First-principles data

Calculations on a Mo atom occupying a Zr lattice site (5-fold site) in Zr4N3 in P-1 (1 of 16 replaced) with DFT (r2SCAN) yield a substitution energy E_sub of 3.1 eV. With DFT-PBEsol, we obtain for a Ga atom occupying a Si lattice site in CuInSiO4 in Imma (1 of 6 replaced) a substitution energy E_sub of 2.6 eV. With r²SCAN+D3(BJ)-ATM, we obtain for a Br atom occupying a S lattice site (site 1 of 4) in WMo2SnS8 in P-6m2 (1 of 24 replaced) a substitution energy E_sub of 1.8 eV. Calculations on a Hf atom occupying a Cu lattice site in Cu2CdSiS4 in Pmn2_1 (1 of 8 replaced) with DFT-PBEsol yield a substitution energy E_sub of 1.7 eV. With optB88-vdW, we obtain for a Hf atom occupying an Al lattice site (6-fold site) in Pt2Al3 in P-3m1 (1 of 18 replaced) (remark: doubtful: it includes the strain energy of another functional's geometry) a substitution energy E_sub of 0.7 eV. Calculations on V substituting for Mo in W2MoAl in Ama2 (1 in 8) with PET-OMat-S (machine-learned potential) yield a substitution energy E_sub of -0.1 eV. Calculations on S substituting for N (site 2 of 2) in ScTi5N6 in C2/m (1 in 24) with DFT (r2SCAN) yield a substitution energy E_sub of 2.8 eV. With PBEsol+D3, we obtain for S substituting for Se (2-fold site) in Ga5P3Se3 in Pm (1 in 9) (remark: doubtful: it includes the strain energy of another functional's geometry) a substitution energy E_sub of -0.3 eV. Calculations on a Cd atom occupying an Al lattice site (site 1 of 2) in Ga3AlN3As in Cm (1 of 4 replaced) with DFT (r2SCAN) yield a substitution energy E_sub of 2.6 eV. Calculations on a Pb atom occupying an As lattice site (next to 2 Si) in Ba3Si2As4 in C2/c (1 of 16 replaced) with DFT-PBEsol yield a substitution energy E_sub of 2.0 eV. Calculations on Ba substituting for Sr (16-fold site) in Sr2Pd5P2 in P4/mmm (1 in 8) with PET-OMat-S (machine-learned potential) yield a substitution energy E_sub of -1.0 eV. Calculations on a S atom occupying an O lattice site (site 1 of 2) in jimboite (Mn3B2O6) (1 of 24 replaced) with r²SCAN+rVV10 (remark: not the ground state) yield a substitution energy E_sub of 3.9 eV. With DFT (r2SCAN), we obtain for Ni substituting for Au (next to 6 Au and 6 Pd) in Pd2Au7 in P-31m (1 in 21) a substitution energy E_sub of 0.7 eV. Calculations on a Zn atom occupying a Cu lattice site in BeCu2SiTe4 in I-42m (1 of 8 replaced) with r²SCAN+rVV10 yield a substitution energy E_sub of 0.2 eV. Calculations on a Fe atom occupying a Ni lattice site (next to 7 Al, 1 Cu and 6 Ni) in Ni6CuAl5 in C2/m (1 of 12 replaced) with hybrid DFT (HSE06) yield a substitution energy E_sub of 1.8 eV. With r²SCAN+D3(BJ)-ATM, we obtain for Ta substituting for Nb in Sr3Nb2O7 in I4/mmm (1 in 4) a substitution energy E_sub of -0.3 eV. With r²SCAN+rVV10, we obtain for a B atom occupying a Ga lattice site (next to 4 As) in Ga2Al4As5Sb in R3 (1 of 8 replaced) a substitution energy E_sub of 1.9 eV. Calculations on Sn substituting for Mg in BaMg2Ge2 in I4/mmm (1 in 10) with DFT-PBEsol yield a substitution energy E_sub of 0.4 eV. Calculations on an Ag atom occupying an Ir lattice site in MgNbIrNi in F-43m (1 of 8 replaced) with DFT (r2SCAN) yield a substitution energy E_sub of 2.0 eV. Calculations on a Cr atom occupying a Pt lattice site in L10 NiPt in P4/mmm (1 of 16 replaced) with DFT (r2SCAN) (remark: doubtful) yield a substitution energy E_sub of 0.2 eV. With DFT-PBEsol, we obtain for a Ge atom occupying a B lattice site in In2BNP2 in P3m1 (1 of 4 replaced) a substitution energy E_sub of 0.1 eV. Calculations on Al substituting for Pb (site 1 of 2) in MgPb4S5 in C2/m (1 in 12) with DFT (LDA) (remark: doubtful: it includes the strain energy of another functional's geometry) yield a substitution energy E_sub of -0.2 eV. Calculations on a Zr atom occupying an Y lattice site (6-fold site) in Y7RuI12 in R-3 (1 of 14 replaced) with SevenNet-0 (machine-learned potential) yield a substitution energy E_sub of 1.8 eV. With optB88-vdW, we obtain for a Ge atom occupying a Ga lattice site (site 1 of 2) in CaGa4O7 in C2/c (1 of 8 replaced) (remark: doubtful: it includes the strain energy of another functional's geometry) a substitution energy E_sub of 2.3 eV. With r²SCAN+D3(BJ), we obtain for C substituting for As (site 2 of 2) in InGa2P2As in P3m1 (1 in 6) (remark: doubtful: it includes the strain energy of another functional's geometry) a substitution energy E_sub of 3.0 eV. Calculations on an Au atom occupying an Ir lattice site in RuIr in I4_1/amd (1 of 16 replaced) with DFT (r2SCAN) (remark: doubtful) yield a substitution energy E_sub of 1.3 eV. Calculations on a Zr atom occupying a Ti lattice site (site 4 of 4) in HfTi4NbN6 in Pm (1 of 8 replaced) with r²SCAN+SOC (remark: doubtful: it includes the strain energy of another functional's geometry) yield a substitution energy E_sub of 0.3 eV. Calculations on a B atom occupying a N lattice site in Hf4MoC3N2 in R-3m (1 of 6 replaced) with MS-PBEl (remark: doubtful: it includes the strain energy of another functional's geometry) yield a substitution energy E_sub of 2.5 eV. With PET-OMAD-S (machine-learned potential), we obtain for a Ba atom occupying a Sr lattice site (9-fold site) in Sr4Nb3O10 in I4/mmm (1 of 8 replaced) a substitution energy E_sub of 0.3 eV. Calculations on a Sb atom occupying a Cr lattice site in WCr4Ga in F-43m (1 of 16 replaced) with DFT (r2SCAN) yield a substitution energy E_sub of 1.8 eV. Calculations on a Hf atom occupying a Ti lattice site in TiNi4Cu in F-43m (1 of 4 replaced) with optB86b-vdW (remark: doubtful: it includes the strain energy of another functional's geometry) yield a substitution energy E_sub of -0.7 eV. With rev-vdW-DF2, we obtain for a Pb atom occupying a Ga lattice site in CoGaSn in F-43m (1 of 8 replaced) (remark: doubtful: it includes the strain energy of another functional's geometry) a substitution energy E_sub of 1.4 eV.